{"compound": "O vacancy with added Cl near the interface of nitrided SiO2 on the polar faces of 4H-SiC", "system": "0.9 Å into nitrided a-SiO2 from interface 1 (Si-face 4H-SiC(0001)/SiO2)", "method": "r2SCAN meta-GGA", "remark": "one site in one model; one charge is only metastable; the same calculation in HSE06 missed its lab check", "transition level above valence band of 4H-SiC (0/-1) [eV]": 2.74}